DFT results

When a (113) slab of Ga5NiSc (P4/mmm) (spin polarization neglected) is calculated with r2SCAN meta-GGA, the specific surface energy is 1.06 J m-2.
When Fe5Ge2 (R-3m) is calculated with r2SCAN meta-GGA, the formation energy is 0.01 eV/atom.